r²SCAN run on Laves phase U2Fe3Ge (space group P63/mmc) finished: lowest antisite pair formation energy = 0.83 eV
r²SCAN run on triclinic KGdMo2O8 finished: lowest antisite pair formation energy = 0.70 eV
r²SCAN run on HfNiGe (space group Pnma) finished: lowest antisite pair formation energy = 2.64 eV
r²SCAN run on BiInTe (space group P-3m1), elements: metals finished: lowest antisite pair formation energy = 0.43 eV
r²SCAN run on Hf2MoAl (space group P4/mmm) finished: lowest antisite pair formation energy = 0.73 eV
r²SCAN run on MnCoAs (space group Pnma) finished: lowest antisite pair formation energy = 1.24 eV
r²SCAN run on Cr3Ni12Zn (space group P4/mmm) finished: lowest antisite pair formation energy = 0.04 eV
r²SCAN run on Zr6ZnN (space group P-1) finished: lowest antisite pair formation energy = 0.68 eV